Simulation summary

Cl atom transfer from adsorbed SiCl<sub>2</sub> to the Si-terminated (112) surface of tetragonal MoSi<sub>2</sub>, leaving SiCl*; harmonic transition-state theory on RPBE//rev-vdW-DF2; log10 of the forward rate constant in s⁻¹ (200 °C): 9.2; log10 of the forward rate constant in s⁻¹ (300 °C): 9.7; log10 of the forward rate constant in s⁻¹ (400 °C): 10.2; log10 of the reaction probability per collision from the gas (300 °C): 0.0
reaction Ru(chd)(CO)3* → Ru(cyclo[CH2CHCHCHCHCH])(CO)3* + H* on Ru(0001) precovered with 7.5 O per nm², 1.59 nm² cell, chd: 1,3-cyclohexadiene; harmonic transition-state theory on r2SCAN+rVV10//rev-vdW-DF2 (remark: the same calculation in rev-vdW-DF2 missed its lab check on clean surfaces' barriers; may be too fast, as any rise to the separated fragments isn't counted); log10 of the forward rate constant in s⁻¹ (200 °C): 4.4; log10 of the forward rate constant in s⁻¹ (300 °C): 6.2; log10 of the forward rate constant in s⁻¹ (400 °C): 7.5; log10 of the reaction probability per collision from the gas (300 °C, if the layer doesn't block it): 0.0
elementary step SiI<sub>2</sub>* → SiI* + I* on the Si termination of C54-TiSi<sub>2</sub>(111) at 17.6 nm⁻² Si precoverage, slab cell with a surface area of 1.36 nm²; harmonic transition-state theory on optB88-vdW//rev-vdW-DF2 (remark: the same calculation in rev-vdW-DF2 missed its lab check on clean surfaces' barriers; the surface itself rearranges; the layer rearranges into a lower form than its reference; the layer has a lower arrangement that the search missed; the search may have missed a lower arrangement of the layer); log10 of the forward rate constant in s⁻¹ (200 °C): 6.0; log10 of the forward rate constant in s⁻¹ (300 °C): 7.2; log10 of the forward rate constant in s⁻¹ (400 °C): 8.1; log10 of the backward rate constant in s⁻¹ (300 °C, per site at unit coverages): 2.2
CH<sub>3</sub>NH<sub>2</sub>(ads) → CH<sub>3</sub>NH(ads) + H(ads) on Si-terminated PtSi(011) (axes b < a < c); harmonic transition-state theory on r2SCAN+rVV10//rev-vdW-DF2 (remark: the same calculation in rev-vdW-DF2 missed its lab check on barriers); log10 of the forward rate constant in s⁻¹ (200 °C): 4.3; log10 of the forward rate constant in s⁻¹ (300 °C): 5.8; log10 of the forward rate constant in s⁻¹ (400 °C): 6.8; log10 of the backward rate constant in s⁻¹ (300 °C, per site at unit coverages): -1.5; log10 of the reaction probability per collision from the gas (300 °C): 0.0